compound	space group	system	functional	remark	result	expt.
HfZr2CN2	I4/mmm	Si substituting for C, 1 in 5	MACE-MPA-0 (machine-learned potential)	-	substitution energy E_sub 3.51 eV	-
Nb₂IrRh	P4/mmm	Ni incorporated on the Rh sublattice (Ni_Rh), 25% Ni-doped	r2SCAN+SOC	-	density of electronic states g(E) within roughly 0.4 eV on either side of the Fermi level 0.786 states/eV per atom	-
Ti₂PtNiAl₂	P6̄m2	neutral Ti-on-Pt antisite (Ti_Pt), 36-site supercell	AM05	-	density of electronic states g(E) within roughly 0.4 eV on either side of the Fermi level 0.801 states/eV per atom	-
Sr₂Pd₃AlSi₄	P4̄m2	neutral Si-on-Pd antisite (Si_Pd) (5-fold site), relative to the pure elements, supercell of 30 atoms	optB88-vdW	doubtful: it includes the strain energy of another functional's geometry	defect formation energy 0.97 eV	-
CaInClBr₂ (100)	Cmcm	8.5 Å thin film	HISS	-	calculated lowest direct band-gap energy E_dir 3.784 eV	-
NaCu4S4	P-3m1	-	SCAN	doubtful: it includes the strain energy of another functional's geometry	formation energy -0.49 eV/atom	-
LiSr2SiO4F	P21/m	Na substituting for Li, 1 in 4	HSE06	-	substitution energy E_sub 0.87 eV	-
2H-ZnSe	-	Be incorporated on the Zn sublattice (Be_Zn), 1-in-24 replacement	mBEEF	-	calculated maximum gap around the Fermi energy 2.194 eV; calculated energy gap between occupied and unoccupied states 2.194 eV	undoped ZnSe (wurtzite, P63mc): band gap 2.8 eV (300 K, direct)
stannite Cu2ZnGeS4	I-42m	W substituting for Ge, 1 in 4	GGA-PBEsol	doubtful: the moment doesn't fit the electron count, so bands are partly filled on this k-mesh	total spin moment ms of the cell 0.797 μ_B; largest atomic spin magnetic moment 0.413 μ_B	-
K₄ThO₄	C2/m	neutral vacant K site (Va_K) (5-fold site), 27-site supercell	r²SCAN	-	total spin moment ms of the cell 1 μ_B; largest atomic spin magnetic moment 0.179 μ_B	-
NdH2O2Cl	P21/m	(010) surface, 3.8 Å film	HSE06	-	total magnetic moment per atom 0.50 Bohr magnetons per atom	-
CaPdO₃	P6₃22	Na incorporated on the Ca sublattice (Na_Ca), 1-in-6 replacement	HSE06	-	calculated maximum gap around the Fermi energy 2.973 eV; calculated energy gap between occupied and unoccupied states 0.000 eV; total spin moment ms of the cell 1 μ_B; largest atomic spin magnetic moment 0.056 μ_B	-
Ba₃Ag₂Sn₂	C2/m	-	HSE06	doubtful: it includes the strain energy of another functional's geometry	formation energy -0.52 eV/atom	-
Ba₂GeNAs (010)	P2₁/m	10.4 Å thin film	LDA	-	IP 2.87 eV	-
P4N6O	Pnnm	(010) surface, 10.3 Å film	r2SCAN+D3(BJ)-ATM	-	electron affinity 4.14 eV	-
GeSiC (010)	Cm	6.6 Å thin film	r²SCAN	-	surface formation energy 1.32 J m⁻²	-
Mg₂Pt₆B	Fm3̄m	-	PET-OMat-S (machine-learned potential)	-	atomic volume 15.0 Å3/atom	-
GaNbO₄ (110)	I4₁md	7.0 Å thin film	HSE06	-	average nearest-neighbour interatomic distance 1.873 angstrom; film thickness measured between the outermost atomic centers 6.588 angstrom; shortest interatomic distance 1.819 angstrom	-
Cd₃ZnS₂Te₂	P3m1	-	N12-SX	-	calculated electronic band gap 1.00 eV	-
YAlO3	Pnma	(001) surface, 7.7 Å film	HSE06	-	IP 7.25 eV	-
Na₂ScTlCl₆	R3	neutral Sc-on-Tl antisite (Sc_Tl), relative to the pure elements, supercell of 40 atoms	mBEEF	doubtful: it includes the strain energy of another functional's geometry	defect formation energy 0.37 eV	-
MnGa₄	R3̄m	Pd incorporated on the Mn sublattice (Pd_Mn), 1-in-6 replacement	r²SCAN	-	density of electronic states g(E) within roughly 0.4 eV on either side of the Fermi level 0.366 states/eV per atom; spin polarization near the Fermi level 26.09 %; total spin moment ms of the cell 1.867 μ_B; largest atomic spin magnetic moment 2.297 μ_B	-
LiLuNiGe (110)	F4̄3m	8.7 Å thin film	LDA	doubtful: it includes the strain energy of another functional's geometry	surface formation energy 1.22 J m⁻²	-
FeCo4Ni3	R3m	-	GGA-PBEsol	-	density of electronic states g(E) within roughly 0.2 eV on either side of the Fermi level 1.078 states/eV per atom; spin polarization near the Fermi level -64.99 %; largest atomic spin magnetic moment 2.354 μ_B	-
B2 RhZn (110)	-	6.3 Å thin film	GGA-PBEsol	-	calculated electronic band gap 0.00 eV	-
FeBi₂F₈	C2/m	-	HSE06	-	atomic volume 14.9 Å3/atom	-
CoAg	P6̄m2	Zn incorporated on the Ag sublattice (Zn_Ag) (next to 9 Ag and 3 Co), 1-in-27 replacement	r²SCAN	doubtful: the cells may differ in a second way, such as a distortion that only some of them made, so their differences needn't come from the stated change	density of electronic states g(E) within roughly 0.4 eV on either side of the Fermi level 0.599 states/eV per atom; spin polarization near the Fermi level -56.05 %; total spin moment ms of the cell 51.3 μ_B; largest atomic spin magnetic moment 2.097 μ_B	-
HfPt₂S₃Se₃	Cm	2D slab, 2 layers thick	HSE06+D3	-	cleaving energy 0.30 J m⁻²	-
Mg4Pt2PdIn	C2/m	-	AM05	-	density of electronic states g(E) within roughly 0.4 eV on either side of the Fermi level 0.291 states/eV per atom	-
CrNi3S4	P-43m	-	PET-OMat-S (machine-learned potential)	-	atomic volume 17.5 Å3/atom	-
MgZnGa4O8	C2/m	neutral O interstitial, 28-atom cell, from the pure elements	SOGGA	doubtful: it includes the strain energy of another functional's geometry	defect formation energy 2.30 eV	-
Co₂Al₅	P6₃/mmc	Mo incorporated on the Al sublattice (Mo_Al) (next to 6 Al and 6 Co), 1-in-20 replacement	r2SCAN+rVV10	-	density of electronic states g(E) within roughly 0.4 eV on either side of the Fermi level 0.339 states/eV per atom	-